{"formula": "NaPrO2", "sg": "I4_1/amd", "xc": "TASK", "net magnetic moment [μB/atom]": 0.5}
{"formula": "TiVCoAl", "sg": "F-43m", "case": "(110)-oriented surface, 10.5 Å thick", "xc": "r²SCAN+rVV10", "net magnetic moment [μB/atom]": 0.8}